SrLaPd2P2 (space group P63/mmc) by r²SCAN => centroid of the occupied P 3p PDOS (EF = 0) -2.88 eV
SrY4Zn5 (space group No. 123) by r²SCAN => average QTAIM atomic volume of Sr 21.1 Å3, average QTAIM atomic volume of Y 17.8 Å3, average QTAIM atomic volume of Zn 29.1 Å3
TlBrO4 (space group Pnma) by r2SCAN + spin-orbit coupling => magnitude of the valence-band spin splitting 0.00 meV, linear spin-splitting coefficient for holes 0.00 eV Å, conduction band spin-splitting energy 0.00 meV, SOC-induced spin-splitting parameter α (conduction band) 0.00 eV Å
Cs2MnW3O12 (space group R-3m) by r2SCAN+U shifted to the HSE06 gap => photon energy at which the direct absorption coefficient reaches 1 μm⁻¹ 3.14 eV, calculated energy difference ΔE (absorption onset minus band gap) 0.33 eV, photon energy at which the direct absorption coefficient reaches 10 μm⁻¹ 3.45 eV, α_direct at λ = 589 nm 0.00 per μm, η_max of an ideal 0.5 μm thick solar cell (direct transitions only) 2.9 %